Computed values

r2SCAN+rVV10 gives monoclinic ScOF (space group P21/c) a net magnetic moment of 0.00 μB/atom.
r2SCAN+U gives Li2AgFeCl6 (space group R-3) a net magnetic moment of 0.00 μB/atom.
HSE predicts that KHoW2O8 (space group C2/c) (remark: 4f moments left out) has a net magnetic moment of 0.00 μB/atom.
r2SCAN+rVV10 predicts that CoSnC4O4Cl3 (space group R3) has a net magnetic moment of 0.00 μB/atom.
r²SCAN gives MnBi2 (space group I4/mcm) a net magnetic moment of 0.00 μB/atom.
r²SCAN gives YFe4Si2 (space group Pnnm) a net magnetic moment of 1.31 μB/atom.
r2SCAN+U predicts that CuMn2F6 (space group Cc) (remark: the magnetic order is undecided) has a net magnetic moment of 0.00 μB/atom.
r²SCAN predicts that BaLaMnFeO6 (space group F-43m) has a net magnetic moment of 0.80 μB/atom.
r²SCAN gives LiTcO4 (space group Cmcm) a net magnetic moment of 0.00 μB/atom.
r²SCAN gives Ti7Ta2C6 (space group R-3) (remark: the magnetic order is undecided) a net magnetic moment of 0.10 μB/atom.
r²SCAN predicts that Y2BeB2O7 (space group P-421m) has a net magnetic moment of 0.00 μB/atom.
r2SCAN+rVV10 gives Sr3Bi2Fe2O9 (space group Imm2) a net magnetic moment of 0.02 μB/atom.
r²SCAN predicts that Hf2Nb3Co5 (space group R-3m) has a net magnetic moment of 0.79 μB/atom.
r2SCANh predicts that Mg4N2Se (space group R-3m) has a net magnetic moment of 0.00 μB/atom.
r2SCAN+rVV10 gives Cs2HgCl2 (space group P4/nmm) a net magnetic moment of 0.00 μB/atom.
HSEsol predicts that K2HgGeS4 (space group I-42m) has a net magnetic moment of 0.00 μB/atom.
r2SCAN+rVV10 predicts that LaCuMgTe3 (space group Cmcm) has a net magnetic moment of 0.00 μB/atom.
r²SCAN predicts that BaLaF5 (space group P4/mmm) has a net magnetic moment of 0.00 μB/atom.
r2SCAN+U predicts that CsNi2F8 (space group P2/m) (remark: the magnetic order is undecided) has a net magnetic moment of 0.09 μB/atom.
r2SCAN+rVV10 gives NaPd2AlO6 (space group Cmcm) a net magnetic moment of 0.00 μB/atom.
r2SCAN+rVV10 predicts that K2Li4S3 (space group I4/mmm) has a net magnetic moment of 0.00 μB/atom.
HSE gives Yb2AlTaO6 (space group P2_1/c) a net magnetic moment of 0.00 μB/atom.
r²SCAN predicts that Co2InSe2 (space group I4/mmm) has a net magnetic moment of 0.00 μB/atom.
r2SCAN+rVV10 gives BaCrF5 (space group C2/c) a net magnetic moment of 0.00 μB/atom.
r2SCAN+rVV10 predicts that Cs5Cd2Tl11 (space group Amm2) has a net magnetic moment of 0.00 μB/atom.
r2SCAN+rVV10 gives Cd(OCN)2 (space group C2/m) a net magnetic moment of 0.00 μB/atom.
r²SCAN gives NaAuHfTe3 (space group P2_1/m) a net magnetic moment of 0.00 μB/atom.
r2SCAN+U+rVV10 predicts that CrZrF6 (space group I4/mmm) has a net magnetic moment of 0.00 μB/atom.
r²SCAN gives Ra2Ba2Ta2O9 (space group P6_3/mmc) a net magnetic moment of 0.00 μB/atom.
GGA-PBE predicts that Be4OF6 (space group F-43m) has a net magnetic moment of 0.00 μB/atom.
r²SCAN gives Gd2Mg3Tl3 (space group Cmmm) a net magnetic moment of 0.00 μB/atom.
r²SCAN predicts that thortveitite-type scandium pyrogermanate has a net magnetic moment of 0.00 μB/atom.